Computed values

compound  case  functional  shortest Rh-Rh bond length at the adsorbate/surface interface [Å]  nearest surface Rh distance from adsorbate Cl [Å]  length of the Rh–Cl bond in the adsorbed state [Å]
RhCl adsorbed on Rh(111) precovered with 6.0 CO per nm²  1.01 nm² cell  rev-vdW-DF2  2.53  2.40  2.29